Relaxed structures from a DFT study of the gas-phase insertion TaH3Cp2 + SiHCl → TaH2(SiH2Cl)Cp2

They can include metastable forms and fragments. Learned potentials proposed many of the starting structures.

A free molecule (10 C, 1 Cl, 14 H, 1 Si and 1 Ta atoms, singlet), relaxed in ωB97X-D3(BJ):
27
pbc="F F F"
Ta 0.247 0.265 0.048
C 1.181 1.018 -2.045
H 1.854 1.87 -2.098
C 1.563 -0.335 -1.849
H 2.58 -0.7 -1.718
C 0.384 -1.144 -1.864
H 0.339 -2.231 -1.838
C -0.727 -0.273 -2.029
H -1.768 -0.583 -2.09
C -0.232 1.063 -2.142
H -0.833 1.959 -2.289
C -1.499 1.709 0.773
H -1.882 2.493 0.121
C -0.455 1.857 1.72
H 0.109 2.765 1.917
C -0.261 0.601 2.354
H 0.482 0.379 3.118
C -1.217 -0.323 1.83
H -1.399 -1.339 2.174
C -1.971 0.363 0.839
H -2.787 -0.065 0.258
H 1.757 -0.323 0.834
H 1.459 1.504 0.298
Si 0.814 -2.07 0.813
H 1.032 -2.237 2.276
H 1.965 -2.717 0.126
Cl -0.736 -3.505 0.462

The reactants' complex (10 C, 1 Cl, 14 H, 1 Si and 1 Ta atoms, singlet), relaxed in ωB97X-D3(BJ):
27
pbc="F F F"
Ta 0.177 0.312 -0.261
C -0.602 1.343 1.777
H -0.093 1.159 2.722
C -0.281 2.371 0.846
H 0.496 3.122 0.969
C -1.193 2.272 -0.246
H -1.248 2.946 -1.097
C -2.031 1.152 -0.007
H -2.837 0.811 -0.656
C -1.661 0.575 1.247
H -2.104 -0.3 1.72
C -0.479 -1.977 -0.475
H -1.123 -2.432 0.276
C 0.932 -1.971 -0.444
H 1.548 -2.404 0.339
C 1.401 -1.248 -1.578
H 2.442 -1.063 -1.832
C 0.266 -0.853 -2.346
H 0.288 -0.329 -3.299
C -0.895 -1.283 -1.653
H -1.923 -1.137 -1.981
H 1.69 1.182 -0.509
H 1.475 0.089 1.009
H 0.379 1.333 -1.639
Si 2.048 -0.427 2.482
H 2.899 -1.438 1.725
Cl 0.429 -1.805 2.912
